Crystal  System  Functional  Remark  Energy change on adsorption of the intact molecule (negative if bound) [eV]
pristine TiN(100)  bis(acetylacetonato)dicarbonylruthenium adsorbed on a full inhibitor layer of aniline (bound by aniline → C6H6N* + ½ H2; 4.5 per nm²), slab cell with a surface area of 1.78 nm²  optB88-vdW//r2SCAN+rVV10  not checked against measurements  -0.80
dried amorphous SiO2, with strained, exposed Si and 1.4 free OH per nm²  bis(ethylbenzene)molybdenum adsorbed, 1.45 nm² cell  HSE06-D3(BJ)//r2SCAN+rVV10  not checked against measurements; one patch of a glass that a learned potential made; the slab has a lower form  -1.13
clean ruthenium (0001) surface  bis(ethylcyclopentadienyl)ruthenium adsorbed on a full inhibitor layer of (tert-butyl)(dimethylamino)dimethylsilane (bound by SiMe2(tBu)(NMe2) → SiC8H20N* + ½ H2; 1.9 per nm²), slab cell with a surface area of 1.57 nm²  r2SCAN+rVV10  not checked against measurements  -0.86
amorphous HfO2 surface bearing 6.7 OH groups per nm²  bis(cyclopentadienyl)dihydridomolybdenum adsorbed, slab cell with a surface area of 1.19 nm²  HSE06-D3(BJ)//r2SCAN+rVV10  not checked against measurements; one patch of a glass that a learned potential made  -1.61